Simulation summary

MoO2Cl2 adsorbed on a full inhibitor layer of phenylphosphonic acid (bound by PhPO3H2 → PC6H6O3* + ½ H2; 2.0 per nm²) on pristine Mo(110) (1.54 nm² cell) was studied in r2SCAN+rVV10, where its d(Mo_mol···O_inh), shortest equals 2.17 Å, its shortest adsorbate–surface O–Mo distance (O of the adsorbate, Mo of the surface) equals 2.04 Å, its z(Mo, precursor) − z(top heavy atom, undisturbed layer) equals -0.8 Å and its adsorbate net charge from Bader analysis equals -0.84 e.